Simulation summary

SnGe$_{2}$TeSe$_{2}$ (Cmc2$_{1}$) by HSE06 => calculated E$_{g}$ (monolayer) 1.09 eV
Y$_{2}$Te$_{5}$O$_{13}$ (P$\bar{1}$) by HSE06 => calculated E$_{g}$ (monolayer) 4.37 eV
C$_{16}$H$_{11}$Cl$_{4}$CsO$_{6}$ (P$\bar{1}$) by r2SCAN+rVV10 => calculated E$_{g}$ (monolayer) 3.72 eV, calculated minimum direct band gap of the monolayer 3.96 eV
CaCd$_{3}$Br$_{8}$ (R$\bar{3}$m) by HSE06 => calculated E$_{g}$ (monolayer) 4.63 eV